Computed values

Within GGA-PBE, ordered Hf<sub>0.5</sub>Ti<sub>0.5</sub>Ge in Amm2 (ε<sub>biax</sub> = +3% in the (001) plane, all other strains zero) is found to have a mean density of states in a window of roughly ±0.2 eV centred on E<sub>F</sub> of 0.533 states/eV per atom, an E(ε) − E(0) of 29.21 meV per atom and a mean in-plane stress σ<sub>∥</sub> (positive = tensile) of 8.253 GPa. Within GGA-PBEsol, Au<sub>2</sub>Hf in I4/mmm is found to have a mean density of states in a window of roughly ±0.2 eV centred on E<sub>F</sub> of 0.479 states/eV per atom and an average v<sub>F</sub> of 3.036 10⁵ m/s. Within GGA-PBEsol, Cd<sub>2</sub>Ru<sub>2</sub>LaB in P4/mmm (ε<sub>biax</sub> = +4.5% in the (001) plane, all other strains zero) is found to have a mean density of states in a window of roughly ±0.2 eV centred on E<sub>F</sub> of 0.627 states/eV per atom, an E(ε) − E(0) of 66.10 meV per atom and a mean in-plane stress σ<sub>∥</sub> (positive = tensile) of 11.79 GPa. Within GGA-PBE, TaNiCoSi in P4mm is found to have a mean density of states in a window of roughly ±0.2 eV centred on E<sub>F</sub> of 0.676 states/eV per atom and an average v<sub>F</sub> of 2.417 10⁵ m/s. Ti2AlN in P63/mmc (-0.8% biaxial strain in the (0001) plane) was studied in GGA-PBE, where its mean density of states in a window of roughly ±0.2 eV centred on E<sub>F</sub> equals 0.472 states/eV per atom, its E(ε) − E(0) equals 1.792 meV per atom and its mean in-plane stress σ<sub>∥</sub> (positive = tensile) equals -2.652 GPa. Within PBEsol+D3(BJ), Cu3Zn2Al5 in Cm (+2.4% uniaxial strain along [001]) is found to have a mean density of states in a window of roughly ±0.2 eV centred on E<sub>F</sub> of 0.291 states/eV per atom. Within vdW-DF2, AgAu<sub>3</sub>Pd<sub>2</sub> in C2/m ((001) biaxial strain, ε = +1%) is found to have a mean density of states in a window of roughly ±0.2 eV centred on E<sub>F</sub> of 0.365 states/eV per atom, an E(ε) − E(0) of 1.290 meV per atom and a mean in-plane stress σ<sub>∥</sub> (positive = tensile) of 1.116 GPa. Within GGA-PBE, Ag2CuTi in P4/mmm (at 16 GPa) is found to have a mean density of states in a window of roughly ±0.2 eV centred on E<sub>F</sub> of 1.830 states/eV per atom and a highest spin moment of any atom of 0.000 μB. Within GGA-PBEsol, Hf6CN3 in Pm (+0.75% biaxial strain in the (100) plane) is found to have a mean density of states in a window of roughly ±0.2 eV centred on E<sub>F</sub> of 0.519 states/eV per atom, an E(ε) − E(0) of 2.323 meV per atom and a mean in-plane stress σ<sub>∥</sub> (positive = tensile) of 3.665 GPa. Al<sub>4</sub>Au<sub>4</sub>ZrBa in P4mm (at 2 gigapascals) was studied in optB88-vdW, where its mean density of states in a window of roughly ±0.2 eV centred on E<sub>F</sub> equals 0.514 states/eV per atom. RuCS in Pmn2<sub>1</sub> (ε<sub>biax</sub> = -3.6% in the (100) plane, all other strains zero) was studied in GGA-PBE, where its mean density of states in a window of roughly ±0.2 eV centred on E<sub>F</sub> equals 0.255 states/eV per atom, its E(ε) − E(0) equals 63.61 meV per atom and its mean in-plane stress σ<sub>∥</sub> (positive = tensile) equals -25.90 GPa. A15 V<sub>3</sub>Ge ((001) biaxial strain, ε = -1.5%) was studied in GGA-PBEsol, where its mean density of states in a window of roughly ±0.2 eV centred on E<sub>F</sub> equals 1.342 states/eV per atom, its E(ε) − E(0) equals 2.963 meV per atom and its mean in-plane stress σ<sub>∥</sub> (positive = tensile) equals -3.952 GPa. TiIrSi2 in Pmc21 was studied in TPSS (remark: doubtful: the average over energy may be far from the value at the Fermi level itself, and can even change the other way), where its mean density of states in a window of roughly ±0.2 eV centred on E<sub>F</sub> equals 0.603 states/eV per atom. Within GGA-PBE, CuCaP in P6<sub>3</sub>/mmc (in the unit cell of SrCuP) is found to have a mean density of states in a window of roughly ±0.2 eV centred on E<sub>F</sub> of 0.154 states/eV per atom. Within DFT-LDA, Tl in P6<sub>3</sub>/mmc is found to have a mean density of states in a window of roughly ±0.2 eV centred on E<sub>F</sub> of 0.393 states/eV per atom, an isotropically averaged Drude plasma energy of 7.969 eV, a ħω_p,ab of 7.454 eV, a c-axis Drude plasma frequency of 8.910 eV, a ⟨ρλ⟩ (orientational average) of 10.66 10⁻¹⁶ Ω m² and a ρλ figure of merit for basal-plane transport of 12.20 10⁻¹⁶ Ω m². Mo<sub>3</sub>W<sub>4</sub> in C2/m was studied in DFT-LDA, where its mean density of states in a window of roughly ±0.2 eV centred on E<sub>F</sub> equals 0.545 states/eV per atom. Within GGA-PBE, GaMnSe<sub>2</sub>I in P2/m (in the unit cell of MnGaSe<sub>2</sub>Br) is found to have a mean density of states in a window of roughly ±0.2 eV centred on E<sub>F</sub> of 0.364 states/eV per atom, a spin polarization near the Fermi level of 8.95 % and a highest spin moment of any atom of 3.851 μB. Within GGA-PBEsol, TiRuP in P-62m (at 2 GPa) is found to have a mean density of states in a window of roughly ±0.2 eV centred on E<sub>F</sub> of 0.743 states/eV per atom. ordered Hf<sub>0.5</sub>Ti<sub>0.5</sub>Ge<sub>0.5</sub>Si<sub>1.5</sub> in C2 (ε<sub>biax</sub> = +2.4% in the (001) plane, all other strains zero) was studied in PW91, where its mean density of states in a window of roughly ±0.2 eV centred on E<sub>F</sub> equals 0.359 states/eV per atom. CrFeHgZn in P4mm (at 8 GPa) was studied in GGA-PBE (remark: not the ground state), where its mean density of states in a window of roughly ±0.2 eV centred on E<sub>F</sub> equals 0.682 states/eV per atom, its average v<sub>F</sub> equals 2.516 10⁵ m/s, its spin polarization near the Fermi level equals -49.21 % and its highest spin moment of any atom equals 3.511 μB. Within r²SCAN+rVV10, FeMnTe<sub>2</sub> in P-3m1 ((0001) biaxial strain, ε = +1%) is found to have a mean density of states in a window of roughly ±0.2 eV centred on E<sub>F</sub> of 0.334 states/eV per atom, a spin polarization near the Fermi level of 71.12 % and a highest spin moment of any atom of 3.885 μB. GeScInSe4 in I-4m2 (+1% biaxial strain in the (001) plane) was studied in DFT-LDA, where its mean density of states in a window of roughly ±0.2 eV centred on E<sub>F</sub> equals 0.229 states/eV per atom. Within AM05, FePt in P4/mmm (in the unit cell of MnFe) is found to have a mean density of states in a window of roughly ±0.2 eV centred on E<sub>F</sub> of 1.153 states/eV per atom, an average v<sub>F</sub> of 5.263 10⁵ m/s and a highest spin moment of any atom of 0.000 μB. As measured, unstrained FePt (chemically ordered) has an ordered moment of 2.8 μB (for Fe, neutron diffraction). In<sub>2</sub>Pd<sub>2</sub>AuNi in P3m1 was studied in GGA-PBE, where its mean density of states in a window of roughly ±0.2 eV centred on E<sub>F</sub> equals 0.434 states/eV per atom.